Simulation summary

| compound | symmetry | system | theory | remark | result |
|---|---|---|---|---|---|
| wurtzite GaN | P63mc | interstitial Ni | DD-RSH-CAM | - | distance from the Ni atom to its nearest neighbour, N (charge +2) 2.05 Å; distance from the Ni atom to its nearest neighbour, N (charge +1) 2.04 Å |
| bare W(110) surface | - | ordered monolayer of the carboxylic acid C12H24O2 (R-COOH → RCOO* + ½ H2, R = undecyl), coverage 3.54 molecules nm⁻², 1 per surface cell | BEEF-vdW on rev-vdW-DF2 geometries | not checked against measurements | work function of the uncoated surface 5.06 eV |